Calculated properties

HSE run on GaAs, Si_As–v_Ga center, charge -1, spin 1/2, about Cs symmetry, nucleus: As with 3 Ga at 2.46 Å, with the most spin (remark: this charge is never the stable one; the isotropic part lacks core polarization; in a test radical the isotropic part was over 25% off the all-electron value) finished: principal ⁷⁵As hyperfine value (smallest in size) = 116 MHz, principal ⁷⁵As hyperfine value (middle in size) = 118 MHz, principal ⁷⁵As hyperfine value (largest in size) = 696 MHz